- Si(001)/SiO2 interface, model 2, Si dangling bond (backed by three Si, a centre of the Pb family) near the interface, 1.2 Å into the Si from interface 2, total charge 0, reaction: Si-H + NH3 → Si-NH2 + H2: r2SCAN + harmonic transition-state theory (remark: one path at one site in one model; the bonds that change differ from those named; only H's modes are counted; no tunnelling; not checked against measurements) forward-rate isotope ratio, H over D, at T = 125 °C 6.0, forward-rate isotope ratio, H over D, at T = 400 °C 2.9
- near-interface V_O, SiO2 on Si-strained Si0.75Ge0.25(001), 0.1 Å into the amorphous SiO2 from interface 1, total charge +1, reaction: Si-H-Si → Si-Si + H on a nearby anion: r2SCAN + harmonic transition-state theory (remark: one path at one site in one model; more than one step, with one saddle converged; only H's modes are counted; no tunnelling; not checked against measurements) forward-rate isotope ratio, H over D, at T = 125 °C 2.4, forward-rate isotope ratio, H over D, at T = 400 °C 1.8, KIE (kH/kD) of the reverse reaction at 125 °C 4.9, KIE (kH/kD) of the reverse reaction at 400 °C 2.6